Simulation summary

With DD-PBE0 on HSE06 geometries, we obtain for a Ta_Al center in α-alumina (R-3c, #167) (charge +1, spin 1/2, about C1 symmetry, nucleus: Ta with 6 O at 1.91 to 2.09 Å, part of the defect and with the most spin) (remark: transition-metal guests' couplings missed their lab check; much of the isotropic part may be the PAW potential's error; the PAW potential made test molecules' isotropic parts too large; the orbital term is left out, and may be large; the isotropic part lacks core polarization) an isotropic hyperfine coupling constant of ¹⁸¹Ta of -626 MHz. Calculations on a Ta_Hf-La_Hf pair in ferroelectric orthorhombic hafnium oxide (charge +1, spin 1/2, about C1 symmetry, nucleus: Ta with 7 O at 1.93 to 2.24 Å, part of the defect, 5.1 Å from the atom with the most spin) with DD-PBE0 on HSE06 geometries (remark: transition-metal guests' couplings missed their lab check; a lower, rearranged state exists; the PAW potential made test molecules' isotropic parts too large; the electron may be partly the host's own; the isotropic part lacks core polarization) yield an isotropic hyperfine coupling constant of ¹⁸¹Ta of -1.02 MHz. Calculations on a Ta_Zr-Ga_Zr pair in monoclinic zirconia (P21/c, #14) (charge +1, spin 1/2, about C1 symmetry, nucleus: Ta with 7 O at 1.95 to 2.26 Å, part of the defect, 4.1 Å from the atom with the most spin) with PBEsol on HSE06 geometries (remark: transition-metal guests' couplings missed their lab check; a lower, rearranged state exists; the PAW potential made test molecules' isotropic parts too large; the isotropic part lacks core polarization) yield an isotropic hyperfine coupling constant of ¹⁸¹Ta of -0.92 MHz.